Simulation summary

Nb2PtZn (space group Pmmm) by r²SCAN -> width of hyperbolic range 0.00 eV, mean interband ε2 from 800 to 2500 nm 40
HoCuSi (space group P63/mmc) by r²SCAN -> width of hyperbolic range 0.18 eV, mean interband ε2 from 800 to 2500 nm 31
ZrTi3Cu2 (space group P4mm, #99) by r²SCAN -> width of hyperbolic range 0.00 eV, mean interband ε2 from 800 to 2500 nm 44
Cr2Co3Ni3 (space group Pmmm, #47) by r²SCAN -> width of hyperbolic range 0.00 eV, mean interband ε2 from 800 to 2500 nm 48
Mg6AlBi (space group Amm2, #38) by r²SCAN -> width of hyperbolic range 0.00 eV, mean interband ε2 from 800 to 2500 nm 77
Sc2PdAgGa4 (space group Amm2, #38) by r²SCAN -> width of hyperbolic range 0.00 eV, mean interband ε2 from 800 to 2500 nm 34
Ba2PtAg3Sn4 (space group P-4m2, #115) by r²SCAN -> width of hyperbolic range 0.00 eV, mean interband ε2 from 800 to 2500 nm 28
La2Mg3In4 (space group Cmce, #64) by r²SCAN -> width of hyperbolic range 0.00 eV, mean interband ε2 from 800 to 2500 nm 45